DFT results

According to LDA, V2CrMo [No. 123] has an electronic density of states near the Fermi level (within about 0.2 eV) of 0.847 states/eV per atom and a Fermi velocity averaged over the Fermi surface of 5.116 10⁵ m/s.